Computed values

Calculations on HfTi2O6 (Pca21) with r2SCAN yield a net magnetic moment of 0.00 μB per atom.

Calculations on MnMoTi2 (Fm-3m) with PBEsol yield a net magnetic moment of 0.00 μB per atom.

With r2SCAN, we obtain for RuBa3P3 (P-1) a net magnetic moment of 0.00 μB per atom.

Calculations on AlGaTeSe2 (Cc) with r²SCAN+rVV10 yield a net magnetic moment of 0.00 μB per atom.

Calculations on Al3Ti5Ba (P21/m) with r2SCAN yield a net magnetic moment of 0.00 μB per atom.

Calculations on trirutile-type MoLi2F6 with r²SCAN+U+rVV10 (remark: the magnetic order is undecided) yield a net magnetic moment of 0.22 μB per atom.

With r²SCAN+rVV10, we obtain for InPd3As3 (Cmc21) a net magnetic moment of 0.00 μB per atom.

Calculations on CdAg2GeO4 (I-4) with r2SCAN yield a net magnetic moment of 0.00 μB per atom.

Calculations on Sr5BaO6 (C2/m) with r2SCAN yield a net magnetic moment of 0.00 μB per atom.

Calculations on SrCr4N4 (I4/m) with r2SCAN yield a net magnetic moment of 0.00 μB per atom.

With r²SCAN+rVV10, we obtain for CaPb3OSe3 (P4/mmm) a net magnetic moment of 0.00 μB per atom.

Calculations on H3O2Fe2As4F25 (C2/m) with r²SCAN+U+rVV10 yield a net magnetic moment of 0.00 μB per atom.